Computed values

Formula, Case, Method, Remark, Result
otherwise H-passivated Si(001)-(2×1) surface, "band of the Ge-N stretch of NH2 bonded to Ge (mixed with the wag of NH2 bonded to Ge; the higher in wavenumber of 2 such; one mode per cell) at the reacting site after the step NH3(g) → NH2* + H* (at the two atoms of one dimer (bare Ge and bare Ge)), supercell cross-section 2.4 nm²", rev-vdW-DF2, the product may have lower forms, mean length of the bonds involved in the stretch 1.875 angstrom
a-SiO2 (4.1 OH/nm²), "band of the Si-O stretch of O bonded to Hf and Si (mixed with the symmetric Hf-O stretch of O bonded to Hf and Si; motion of the slab's own bonds; the highest in wavenumber of 3 such; one mode per cell) at the reacting site after the step O-H* + (O)2HfCl2* → (O)3HfCl* + HCl (earlier: HfCl4 binds at O-H and loses Cl as HCl, then the grafted group loses Cl as HCl to another O-H), supercell cross-section 1.5 nm²", r²SCAN+rVV10, "one small patch, and a learned potential made the glass; the product may have lower forms", mean length of the bonds involved in the stretch 1.608 angstrom; Cartesian harmonic force constant k coupling the two atoms along their bond 26.3 eV/Å²; assigned motion's contribution to the vibrational band 55 %
adsorbate-free Ru(0001), "band of the C-C stretch of CH bonded to two C and Ru (the 2nd highest in wavenumber of 4 such; one mode per cell) at the reacting site after the step aniline → NHPh* + H* (aniline dissociates at a bond to H), supercell cross-section 1.0 nm²", rev-vdW-DF2, the product may have lower forms, mean length of the bonds involved in the stretch 1.448 angstrom
β-Si3N4(0001) covered with NH2 (6.0 nm⁻²) and NH (6.0 nm⁻²), "band of the antisymmetric N-H stretch of NH2 bonded to Hf (one mode per cell) at the reacting site after the step N-HfCl3* + NH3 → N-HfCl2(NH2)* + HCl (earlier: HfCl4 binds at N-H and loses Cl as HCl), supercell cross-section 1.5 nm²", r²SCAN+rVV10, the product may have lower forms, mean length of the bonds involved in the stretch 1.017 angstrom; Cartesian harmonic force constant k coupling the two atoms along their bond 40.2 eV/Å²
hydroxylated α-Al2O3(0001) surface with 15.3 bridging OH groups per nm², "band of the O-H stretch of OH bonded to two Al (mixed with the O-H stretch of weakly hydrogen-bonded OH bonded to two Al; one mode per cell) at the reacting site after the step O-H* + SiH2Cl2 → O-SiH2Cl* + HCl, supercell cross-section 1.4 nm²", DFT-PBEsol, the product may have lower forms, mean length of the bonds involved in the stretch 0.973 angstrom